DFT results

formula	symmetry	method	result	experiment
zinc aluminum selenide	I-4	r2SCAN+rVV10	ρ 4.35 g/cc; decomposition energy (negative if stable) -28 meV atom⁻¹; cohesive energy Ec 3.83 eV per atom	density = 4.37 g/cm³ (direct experimental density, not x-ray)
ScGaB2O6	R-3	r²SCAN	ρ 4.16 g/cc; decomposition energy (negative if stable) 0 meV atom⁻¹; cohesive energy Ec 6.44 eV per atom	-
FeSc6Te2	P-62m	r²SCAN	ρ 4.86 g/cc; decomposition energy (negative if stable) -5 meV atom⁻¹; cohesive energy Ec 4.36 eV per atom; electronic density of states at the Fermi level N(EF) 0.85 per eV per atom	-
Pa2CCl2	R-3m	r2SCAN+D4	ρ 8.36 g/cc; decomposition energy (negative if stable) -60 meV atom⁻¹; electronic density of states at the Fermi level N(EF) 0.41 per eV per atom	-
TaCuO3	R-3c	r²SCAN	ρ 8.83 g/cc; decomposition energy (negative if stable) 84 meV atom⁻¹; cohesive energy Ec 6.31 eV per atom	-
InTeSe	C2/m	r2SCAN+rVV10	ρ 5.42 g/cc; decomposition energy (negative if stable) 86 meV atom⁻¹; cohesive energy Ec 3.03 eV per atom; electronic density of states at the Fermi level N(EF) 0.19 per eV per atom	-
LuAlO3	Pnma	r²SCAN	ρ 8.34 g/cc; decomposition energy (negative if stable) 9 meV atom⁻¹; cohesive energy Ec 6.87 eV per atom	density = 8.4 g/cm³ (298 K, Ce-activated)
Nb2Si	I4/mcm	r2SCAN+rVV10	ρ 7.31 g/cc; decomposition energy (negative if stable) 25 meV atom⁻¹; cohesive energy Ec 6.76 eV per atom; electronic density of states at the Fermi level N(EF) 0.59 per eV per atom	-
AlGaCu2Se2S2	C2	r²SCAN	ρ 4.62 g/cc; decomposition energy (negative if stable) 30 meV atom⁻¹; cohesive energy Ec 3.89 eV per atom	-
PdMg16Sr7P16	Cm	r2SCANh	ρ 2.90 g/cc; decomposition energy (negative if stable) 73 meV atom⁻¹	-
CdHg2Te3	Cc	r²SCAN	ρ 7.01 g/cc; decomposition energy (negative if stable) 4 meV atom⁻¹; cohesive energy Ec 1.79 eV per atom	-
AlLa3C3	P21/c	r²SCAN	ρ 6.10 g/cc; decomposition energy (negative if stable) 207 meV atom⁻¹; cohesive energy Ec 5.63 eV per atom	-